Computed values

Co5Si (#65) / r2SCAN meta-GGA (remark: metallic, and in good metals electrons carry most of the heat) / bulk over shear modulus: 2.00 / longitudinal sound speed: 6.52 km/s / transverse sound speed: 3.57 km/s / mean sound speed: 3.98 km/s / Debye temperature: 536 K / minimum lattice thermal conductivity: 1.6 W/(m K)
MgAl2Si6O16 (P1) / r2SCAN meta-GGA / electron density of states mass: 0.60 m_e / effective density of conduction states at 300 K: 1.2e+19 per cm³ / distance to the next conduction band: 1.84 eV / hole mass: 7.9 m_e / hole density of states mass: 13 m_e / effective density of valence states at 300 K: 1.2e+21 per cm³